First-principles data

Pr4NS3Cl3 in P63mc by r2SCAN meta-GGA (remark: signs depend on the cell's orientation) => piezoelectric tensor component e15 0.10 C/m2, piezoelectric tensor component e31 0.08 C/m2, piezoelectric tensor component e33 -0.10 C/m2
Cr₂MgSe₆Sn in R3 by r²SCAN and HSE06 (remark: signs depend on the cell's orientation) => piezoelectric tensor component e11 0.06 C/m2, piezoelectric tensor component e14 0.06 C/m2, piezoelectric tensor component e15 -0.06 C/m2, piezoelectric tensor component e22 -0.16 C/m2, piezoelectric tensor component e31 -0.02 C/m2, piezoelectric tensor component e33 0.34 C/m2
Sr2ZnHfS5 in Cmc21 by r2SCAN meta-GGA (remark: signs depend on the cell's orientation) => piezoelectric tensor component e15 0.10 C/m2, piezoelectric tensor component e24 -0.06 C/m2, piezoelectric tensor component e31 0.15 C/m2, piezoelectric tensor component e32 0.23 C/m2, piezoelectric tensor component e33 0.53 C/m2
aluminium antimonate (AlSbO₄) in I4₁md by r2SCAN meta-GGA (remark: signs depend on the cell's orientation) => piezoelectric tensor component e15 -0.04 C/m2, piezoelectric tensor component e31 0.05 C/m2, piezoelectric tensor component e33 -0.02 C/m2